DFT results

Formula & Case & Method & Remark & Full width at half maximum of the emission band at 0 K for electron capture at charge 0 [eV] & Emission FWHM at 0 K for hole capture in charge state -1 [eV] \\
\hline
low quartz (silicon(IV) oxide) & complex formed by silicon-site magnesium and silicon-site phosphorus, net spin moment: 1 μB for charge 0, 0 μB for charge -1 & r²SCAN & such values missed their lab check & 0.56 & 0.53 \\